First-principles data

Within PBE+D3, a (10-10)-oriented film of AuCuSn2 (roughly 8 Å in thickness, outermost Sn sites occupied by In) is found to have a work function of 3.93 eV.
Within DFT (r2SCAN), Si_C in Hf2TiCN2 in No. 156 (substituted fraction x = 1/4) is found to have a lattice constant a of 3.234 Å, a lattice constant c of 7.769 Å, a mean distance from the doped site to its 6 nearest neighbours of 2.409 Å and a change in volume per atom of 4.799 %.
W2MoO9 in No. 164 was studied in DFT-PBEsol, where its formation energy equals -2.11 eV/atom.
Within DFT-PBE, v_Au[0] (site 3 of 4) in Au7Cu in No. 12 (calculated in a cell of 24 atoms) is found to have a mean outward shift of the defect site's first shell of neighbours of -0.043 Å and a largest shift of a host atom of 0.096 Å.